a single Rh adatom on Mo(110), with half a layer of O in threefold hollows (2×1) was studied in transition-state theory on rev-vdW-DF2 with r2SCAN+rVV10's prefactor (remark: the same calculation in r2SCAN+rVV10 missed its lab check on barriers; the adatom is metastable, as it's lower once it enters or rearranges the surface), where its rate constant k_hop(25 °C) per path, easiest direction equals 0.031 s⁻¹, its rate constant k_hop(100 °C) per path, easiest direction equals 20 s⁻¹, its rate constant k_hop(250 °C) per path, easiest direction equals 31000 s⁻¹ and its rate constant k_hop(400 °C) per path, easiest direction equals 1.8e+06 s⁻¹.

Within transition-state theory on r2SCAN+rVV10, an isolated Ag adatom on Cu(100) under 1.5% biaxial tensile strain (remark: not checked against measurements) is found to have a rate constant k_hop(25 °C) per path, easiest direction of 34000 s⁻¹, a rate constant k_hop(100 °C) per path, easiest direction of 1.3e+06 s⁻¹, a rate constant k_hop(250 °C) per path, easiest direction of 8.1e+07 s⁻¹ and a rate constant k_hop(400 °C) per path, easiest direction of 8e+08 s⁻¹.

Within transition-state theory on r2SCAN+rVV10, a single Mo adatom on a single pseudomorphic layer of Ir on Ru(0001) (remark: not checked against measurements; the added element's arrangement is assumed) is found to have a rate constant k_hop(25 °C) per path, easiest direction of 180 s⁻¹, a rate constant k_hop(100 °C) per path, easiest direction of 21000 s⁻¹, a rate constant k_hop(250 °C) per path, easiest direction of 5e+06 s⁻¹ and a rate constant k_hop(400 °C) per path, easiest direction of 1e+08 s⁻¹.